First-principles data

Sr4Se3 [R-3m] by G0W0@r2SCAN -> G0W0/r2SCAN relative band narrowing at E_F -8 %, G0W0 occupied bandwidth (r2SCAN starting point) 1.95 eV, Fermi-level renormalisation factor Z from single-shot GW on r²SCAN 0.616
orthorhombic Fe5Sn (021) surface [#65] by r2SCAN+rVV10 -> surface energy 1.9 J m⁻²
orthorhombic LaMnGaO5 [#55] by r2SCAN+U -> r2SCAN+U BTE phonon MFP at 50% thermal conductivity accumulation at 300 K 120.2 nm, relative weight of four-phonon processes in the scattering of heat-conducting phonons at 300 K (r2SCAN+U Boltzmann transport) 2.4 %
rhombohedral Cu3ScS3 [#148] by r²SCAN -> enthalpy of formation -0.9 eV atom⁻¹
CdSi2O5 [Pbam] by DD-RSH-CAM with spin-orbit coupling -> computed smallest vertical gap relative to the band gap E_g, both from DD-RSH-CAM 0.05 eV
AuSi [P63/mmc], (11-24) surface by r²SCAN -> surface energy 0.3 J m⁻²
tetragonal Cd2SiTe4 [#121] by vdW-DF3-opt2 -> mean atomic volume 34 Å^3/atom
Cd3Zr2O7 [Cmc21] by an optimally tuned hybrid (PBE-based) -> tuned fraction of short-range exact exchange 22.9 %, ⟨r²⟩ − ⟨r⟩² of the Wannier function used for tuning 1.69 Å²
rhombohedral Ti3Ru4Si (12-38) surface [#166] by r²SCAN -> E_vac − E_F 3.9 eV
CsNbOBr4 [C2] by HSEsol -> computed band-gap energy 2.9 eV
CdBe4Te5 [I-4] by HSE -> computed band-gap energy 2.9 eV
Ag2CuAsS4 [Pmn21] by r²SCAN (remark: without LO-TO splitting) -> highest Γ-point phonon frequency 375 cm^-1
δ′-Ti2N [I41/amd] by r²SCAN -> shear elastic modulus 115 GPa, elastic modulus (E) 289 GPa
trigonal Mo2Te3Se [#156] by r2SCAN+rVV10 -> density ρ 7.44 g cm⁻³, energy above the lowest-energy combination of other phases 21 meV/atom, E_coh per atom 4.10 eV atom⁻¹
cubic PbZr3O4F6 [#225] by r²SCAN -> shear elastic modulus 73 GPa, elastic modulus (E) 193 GPa
orthorhombic Mg2InPN4 [#31] by r2SCAN, static, by perturbation theory -> static SHG d_max (parallel polarizations) 3.36 pm/V, powder-averaged static SHG coefficient 2.268 pm/V
hexagonal TiNiGa [#189] by r2SCAN+rVV10 (remark: the magnetic order is undecided) -> maximum atomic magnetic moment μ_max 0.20 μB, volume magnetization μ_0M 0.11 T, absolute spin polarisation at the Fermi level 54 %, energy change from FM to the most stable non-FM ordering 1 meV per magnetic atom
orthorhombic InSiAs [#44] by r2SCAN+rVV10 -> lattice contribution to the thermal conductivity at 300 K, maximized over direction (Boltzmann equation, r2SCAN functional) 22.25 W/(m·K)
orthorhombic LaSiH [#63] by HSE -> mean atomic volume 18 Å^3/atom
monoclinic TlAsO2 [#9] by r2SCAN+rVV10 -> bulk modulus K 25 GPa
tetragonal LaCu2Si2 [#139] by r²SCAN -> density ρ 6.29 g cm⁻³, energy above the lowest-energy combination of other phases -60 meV/atom, E_coh per atom 4.83 eV atom⁻¹, total density of states (TDOS) at E_F 0.28 per eV per atom
orthorhombic CsErHgSe3 [#63] by HSEsol (remark: 4f moments left out) -> magnetic moment per atom 0.0 μ_B/atom
rhombohedral Mg3Ir2In2 [#166] by r²SCAN -> computed band-gap energy 0.0 eV
rhombohedral FeV3(PO4)6 (01-12) surface [#146] by r2SCAN+U -> surface energy 0.9 J m⁻²
CuHgSe2 [I-42d] by r²SCAN -> magnetic moment per atom 0.0 μ_B/atom
Th2Rh2Hg [P4/mbm], (100) surface by r2SCAN+rVV10 -> E_vac − E_F 3.9 eV
rhombohedral Y4N3 [#166] by vdW-DF-cx -> enthalpy of formation -1.7 eV atom⁻¹
tetragonal Ba3Sn2O7 [#139] by HSE -> computed band-gap energy 3.5 eV
orthorhombic SrAg2Ga [#62] by G0W0@r2SCAN -> excited-electron lifetime at 2 eV from one-shot GW 6.2 fs, electron IMFP at 2 eV (G0W0) 2.4 nm, electron IMFP at 5 eV (G0W0) 0.65 nm, G0W0 quasiparticle lifetime of holes 2 eV below the Fermi level 4.4 fs, G0W0 hole inelastic mean free path at 2 eV 2.5 nm
trigonal Tl4As2O7 [#164] by r2SCAN+rVV10 -> density ρ 7.88 g cm⁻³, energy above the lowest-energy combination of other phases 10 meV/atom, E_coh per atom 3.95 eV atom⁻¹
orthorhombic Sm(CO3)(OH) [#19] by r2SCAN+rVV10 -> density ρ 5.24 g cm⁻³, energy above the lowest-energy combination of other phases -33 meV/atom
hexagonal Mg4TeSe2S [#194] by r2SCAN+rVV10 -> shear elastic modulus 42 GPa, elastic modulus (E) 105 GPa